Calculated properties

MoTe2 on HfNCl by HSE06 with r2SCAN's spin-orbit shift => calculated band gap E_g of HfNCl 3.37 eV, calculated band gap E_g of MoTe2 1.37 eV
CdI2/In2Se3-oct van der Waals heterostructure by HSE06 with r2SCAN's spin-orbit shift => calculated band gap E_g of In2Se3-oct 1.50 eV, calculated band gap E_g of CdI2 3.12 eV